compound; system; method; remark; result
methylated amorphous SiO2 (a model of SiOCH), with 2.8 Si-CH3 and 1.4 OH per nm², carrying the product of Ru(chd)(CO)3 → Ru(chd)(CO)2* + CO; reaction Ru(chd)(CO)2* + H2 → RuH(CO)2(chd·H)* (and then RuC8H10O2 leaves to the gas), simulation cell cross-section 1.45 nm²; HSE06-D3(BJ)//r2SCAN+rVV10; "not checked against measurements; one patch of a glass that a learned potential made; the slab may have a lower form"; "activation barrier (from the adsorbed state) 0.35 eV; transition-state energy (relative to the separated reactants) 0.24 eV; largest barrier from a minimum on the path itself 0.68 eV; reaction energy (from the separated reactants to the adsorbed products) -0.69 eV; reaction energy (from the separated reactants to the separated products) 0.04 eV; desorption energy of the gaseous product 0.73 eV"
Si(111) capped by a monolayer of H, one on each topmost Si; etch step (*Si)SiCl3 + H(g) → *Si• + SiHCl3(g) (H• breaking the last Si-Si back bond), 1.15 nm^2 surface supercell; r2SCAN+rVV10; "this method missed its lab check on barriers; no saddle was found; semilocal DFT tends to lower or remove radicals' barriers"; "activation barrier (from the start of the path) 0.00 eV; overall barrier (largest rise from any state to a later one, desorption included) 0.29 eV"